When Hf replacing Ga (HfGa) in GaAs (charge 0, spin 1/2, about D2 symmetry, nucleus: As with 4 Ga at 2.45 to 2.46 Å, 6.2 Å from the atom with the most spin, mean of 4 alike) is calculated with r2SCAN on HSE06 geometries (remark: another electronic state than HSE06's; the isotropic part lacks core polarization; in a test radical the isotropic part was over 25% off the all-electron value), the isotropic part of the ⁷⁵As hyperfine interaction is 0.63 MHz and the ⁷⁵As anisotropic hyperfine constant b (A∥ = a + 2b) is 0.17 MHz.